According to LAK on r²SCAN geometries, an In atom (neighbours O at 2.05, 2.18, 2.20 and 2.31 Å; nearest metal Zn at 3.04 Å; 1.93 Å from the defect) with the most spin in its sphere at an O vacancy holding one H (charge 0; as H on metal; the missing O was bonded to 2 In and 1 Zn; nearest metals In at 1.9 Å, In at 2.3 Å, Zn at 2.4 Å, In at 3.2 Å and Zn at 3.3 Å) in underdense amorphous InGaZnO4 of density 5.53 g/cm³ (remark: not checked against measurements; a learned potential made the glass; the isotropic part lacks core polarization; this form is never the stable one in HSE06) has an isotropic ¹¹⁵In hyperfine coupling of 4827 MHz, a principal ¹¹⁵In hyperfine value (smallest in size) of 4718 MHz, a principal ¹¹⁵In hyperfine value (middle in size) of 4719 MHz and a principal ¹¹⁵In hyperfine value (largest in size) of 5045 MHz.
At the PBE0-D3(BJ)//ωB97X-D3(BJ) level, dissociative ionization of gas-phase GeH(OH) by electron impact to give Ge(OH)⁺ + H + 2e⁻ (remark: not checked against measurements) shows a thermochemical threshold energy at 0 K of 9.67 eV.
At the DFT (r2SCAN) level, an In atom (with a share of the trapped electrons; neighbours O at 2.19, 2.20, 2.24, 2.28 and 2.63 Å; nearest metal Ga at 2.78 Å; 1.84 Å from the defect) at an O vacancy (charge 0; the missing O was bonded to 2 In and 1 Ga; nearest metals Ga at 1.4 Å, In at 1.8 Å, In at 2.3 Å, Zn at 2.7 Å and Zn at 3.4 Å) in amorphous indium gallium zinc oxide with an atomic ratio of In:Ga:Zn = 4:2:3 (remark: not checked against measurements; a learned potential made the glass; with the core hole its sign may differ) shows an initial-state In 1s binding-energy shift (relative to its element's mean in the defect-free film) of 0.26 eV and an initial-state In 1s binding-energy shift (relative to the same atom without the defect) of 0.24 eV.
According to ωB97M-V//r²SCAN+rVV10 with a CCSD(T) cluster correction, the reaction O-SiH3* + H2O2 → O-SiH2(OOH)* + H2 (co-reactant's ligand exchange; following O-H* + SiH3(NiPr2) → O-SiH3* + HNiPr2; the grafted Si is bonded to one O of the surface) on silanol-terminated SiO2(101) in the α-cristobalite structure, αOH = 4.9 OH/nm² (single silanols only) (periodic surface cell, 1.63 nm²) (remark: r2SCAN+rVV10 missed its lab check on barriers; a lower path may exist) has an activation barrier (from the adsorbed state) of 1.53 eV, a transition-state energy (relative to the separated reactants) of 0.88 eV and a reverse barrier (from the adsorbed products) of 1.94 eV.
At the RPBE on r²SCAN geometries level, Au on Ta's site in amorphous Cu50Ta50 (mean over sites) (remark: the same calculation in r2SCAN missed its lab check; a learned potential made the glass; only 2 sites gave a value; sites were chosen for an easy hop of the host's atom) shows an activation energy of the vacancy hop relative to Ta's own (barrier difference less binding) of -0.02 eV.
According to B2GP-PLYP-D3(BJ)//ωB97X-D3(BJ), the gas-phase dissociative ionization e⁻ + CH2=CF → CF + CH2⁺ + 2 e⁻ (parent molecule: 1-fluorovinyl radical) (remark: not checked against measurements) has a thermochemical threshold energy at 0 K of 15.56 eV.
According to r²SCAN+rVV10//rev-vdW-DF2, solid Al(iPr-guan)(NMe2)2 (molecular crystal, space group P21/c, 4 formula units per primitive cell) (remark: the same calculation in rev-vdW-DF2 missed its lab check on differences between like compounds) has a static sublimation energy (no vibrations) of 116.7 kJ/mol and a sublimation enthalpy at 298 K (estimated as the static energy minus 2RT) of 111.8 kJ/mol.
According to DD-r²SCAN + one-dimensional multiphonon theory with HSE06 coupling, a vacancy of Ge next to interstitial F in diamond-cubic Ge [Fd-3m] (net spin 1 μB at charge 0 and 2 μB at charge -1) (remark: the spin is unsure; from an extrapolated curve; other routes probably dominate; such values missed their lab check badly, and real capture can be far faster) has a direct multiphonon capture cross-section at 300 K (electron capture at charge 0) of 1.9e-19 cm² and a direct multiphonon capture cross-section at 300 K (hole capture at charge -1) of 2.3e-16 cm².